Computed values

t-ZrO₂ (101) slab in vacuum (P42/nmc, 5 cation layers), indices w.r.t. 3.6×3.6×5.2 Å cell, O swapped for 2 Cl on both sides, 1× per side per 45 Å²
functional: one-shot HSE06 on r²SCAN+rVV10 orbitals and geometries
remark: not checked against measurements; the k-mesh can miss a band edge
E_ea relative to the bulk conduction-band edge (mean of both sides): 3.62 eV

a free-standing (010) film of 7 cation layers cut from monoclinic (P21/c) Hf0.5Zr0.5O2, Hf and Zr in alternate planes, bare
functional: one-shot HSE06 on r²SCAN+rVV10 orbitals and geometries
remark: not checked against measurements; the k-mesh can miss a band edge
E_ea relative to the bulk conduction-band edge (mean of both sides): 3.45 eV

slab model of the monoclinic HfO₂ (100) surface (P21/c, free-standing, 6 cation layers), double-sided HF adsorption, 2 per side per 27 Å² cell
functional: one-shot HSE06 on r²SCAN+rVV10 orbitals and geometries
remark: not checked against measurements; sensitive to the arrangement of H; the k-mesh can miss a band edge
E_ea relative to the bulk conduction-band edge (mean of both sides): 2.95 eV